Computed values

hexagonal InCuMg (P-62m) | the RPA on formation and cohesion (on PBEsol's orbitals) | cohesive energy by the RPA 2.43 eV per atom